First-principles data

We ran mBEEF on Ge2HfV2Zr [#107] (same cell size and shape as HfZrNb2Ge2) and found that its density of states N(E) averaged over approximately E_F ± 0.2 eV is 0.572 states/eV per atom. We ran HSE on AgAlZr2 [#123] (same cell size and shape as MgZr2Al) and found that its density of states N(E) averaged over approximately E_F ± 0.2 eV is 0.747 states/eV per atom and its average Fermi velocity is 5.226 10⁵ m/s. When GeMn2 [#194] (strained +4.5% in shear between [0001] and [11-20]) is calculated with PBEsol+SOC, the density of states N(E) averaged over approximately E_F ± 0.2 eV is 0.923 states/eV per atom, the largest local magnetic moment (spin contribution) is 2.684 μ_B and the maximum absolute site-resolved orbital moment m_orb is 0.021 μ_B. We ran LAK on AlAsGa2Sb2 [#156] and found that its density of states N(E) averaged over approximately E_F ± 0.2 eV is 0.021 states/eV per atom. We ran r²SCAN on Na2InBi [Cmcm] (remark: doubtful) and found that its density of states N(E) averaged over approximately E_F ± 0.2 eV is 0.453 states/eV per atom. When Al2YZn3 [#191] is calculated with optB88-vdW, the density of states N(E) averaged over approximately E_F ± 0.2 eV is 0.534 states/eV per atom. We ran HSE on C5Si3TiW [#156] (uniaxial strain ∥ [11-20]: -0.8%) (remark: doubtful: the cells may differ in a second way, such as a distortion that only some of them made, so their differences needn't come from the stated change) and found that its density of states N(E) averaged over approximately E_F ± 0.2 eV is 0.145 states/eV per atom, its strain-induced change in total energy is -2.111 meV per atom and its tension-positive uniaxial stress is -1.161 GPa. When CoFe2Ni3 [#10] (same cell size and shape as Fe2CoPt3) is calculated with DFT-LDA, the density of states N(E) averaged over approximately E_F ± 0.2 eV is 1.035 states/eV per atom, the spin polarisation in the vicinity of the Fermi level is -65.33 % and the largest local magnetic moment (spin contribution) is 2.866 μ_B. When PdSb3Ti2 [#115] (same cell size and shape as Hf2PdSb3) is calculated with DFT-LDA, the density of states N(E) averaged over approximately E_F ± 0.2 eV is 0.803 states/eV per atom. When PtTiZr [#129] is calculated with HSE03, the density of states N(E) averaged over approximately E_F ± 0.2 eV is 0.469 states/eV per atom. When Ba2Li3Ge [R-3m] is calculated with WC, the density of states N(E) averaged over approximately E_F ± 0.2 eV is 1.017 states/eV per atom. We ran r2SCAN+SOC on AgCuLa2 [#225] and found that its density of states N(E) averaged over approximately E_F ± 0.2 eV is 0.817 states/eV per atom and its average Fermi velocity is 4.301 10⁵ m/s. We ran rVV10 on Sr2AgZn [Amm2] and found that its density of states N(E) averaged over approximately E_F ± 0.2 eV is 0.644 states/eV per atom and its average Fermi velocity is 4.388 10⁵ m/s. When ordered Hf1.5Zr0.5Sn [#115] ((001) in-plane biaxial strain of -1.5%) is calculated with rev-vdW-DF2, the density of states N(E) averaged over approximately E_F ± 0.2 eV is 0.672 states/eV per atom, the strain-induced change in total energy is 4.429 meV per atom and the mean in-plane stress σ_∥ (positive = tensile) is -2.035 GPa. When Ge2Pd3PtSi2 [#38] (same cell size and shape as PtNi3Ge2Si2) is calculated with HSE, the density of states N(E) averaged over approximately E_F ± 0.2 eV is 0.154 states/eV per atom. When CaPt2SnTi [#119] (same cell size and shape as CaTiPt2Al) is calculated with r²SCAN, the density of states N(E) averaged over approximately E_F ± 0.2 eV is 0.642 states/eV per atom.